At the PBEsol level, ErZn₅ (space group P6/mmm) (-1.5% uniaxial strain along [0001]) shows a computed band gap of 0.00 eV.
At the HSE06@PBE level, BaSrCaMgGe₂O₈ (space group P3m1) shows a computed smallest direct gap of 5.350 eV.
At the PBE0 level, ordered Sn₀.₂Si₀.₈C (space group I4̄m2) shows a computed band gap of 2.64 eV.
According to PBE, V6OsGe (space group Pm-3) has a lattice constant a of 4.780 Å, a density of 8.641 g/cm³ and a mean distance to the nearest neighbour of 2.439 Å.
At the r²SCAN+rVV10 level, ScPdSn (space group F4̄3m) shows a volume of 21.4 Å³/atom.
At the LDA level, CoNiSi₂ (space group P2₁) shows a formation energy of -0.68 eV/atom.
At the rev-vdW-DF2 level, Sc2CH2 (space group I-4m2) shows a mean electron effective mass of 2.11 m_e.
At the PBE level, In₂Ga₃AlN₆ (space group Cm) (-1.2% biaxial strain in the (100) plane) shows a longest distance from N to its first shell of neighbours of 2.182 Å and a strain normal to the (100) plane of 0.930 %.
At the WC level, LuAg₂FeO₄ (space group C2/m) shows a largest spin moment on one atom of 3.924 μB.
At the PET-MAD-S 1.6 (machine-learned potential) level, InAlAsP (space group Pmm2) (-1% biaxial strain in the (001) plane) shows an energy relative to the unstrained cell of 1.557 meV/atom and a mean in-plane stress, positive in tension of -1.006 GPa.
At the PBE level, Sc5AlN6 (space group C2/m) (+3% biaxial strain in the (001) plane) shows a longest distance from Al to its first shell of neighbours of 2.242 Å and a strain normal to the (001) plane of -1.183 %.
According to PBE, Ga₅AlSb₆ (space group P3m1) (at 4.5 GPa) has a volume of 27.7 Å³/atom.